crystal & system & functional & remark & shear domain-wall width w from the Frenkel-Kontorova (FK) model [nm] \\
\hline
bilayer of GaSe-type GaInS2 (S-Ga-In-S from the bottom) on GaSe-type GaInS2 (S-In-Ga-S from the bottom) sliding from AbbA BccB to AbbA CaaC stacking & atomic planes listed from the bottom, A/B/C for anions and a/b/c for cations & DFT (LDA) & the same calculation in r2SCAN+rVV10 missed its lab check & 3.52 \\
GaSe-type GaTe in a parallel bilayer, interlayer slip from the AbbA BccB to the AbbA CaaC stacking & atomic planes listed from the bottom, A/B/C for anions and a/b/c for cations & optB86b-vdW & the same calculation in r2SCAN+rVV10 missed its lab check; sensitive to the choice of valence shells & 3.79 \\
GaSe-type InTe in a parallel bilayer, interlayer slip from the AbbA BccB to the AbbA CaaC stacking & atomic planes listed from the bottom, A/B/C for anions and a/b/c for cations & DFT (LDA) & the same calculation in r2SCAN+rVV10 missed its lab check & 2.99 \\
bilayer WSSe along the AbA BcB → AbA CaC sliding path (bottom layer S-W-Se, top layer Se-W-S, read upward) & vertical pressure P$_{z}$ = 1 GPa, site labels in bottom-up order, uppercase anions & r2SCAN+rVV10 & this method missed its lab check & 3.96 \\
a parallel bilayer of MoSi2N4 sliding from AbBcBbA BcCaCcB to AbBcBbA CaAbAaC stacking & under a vertical pressure of 1 GPa, sites lettered from the bottom, anions in capitals & DFT (LDA) & the same calculation in r2SCAN+rVV10 missed its lab check & 6.57 \\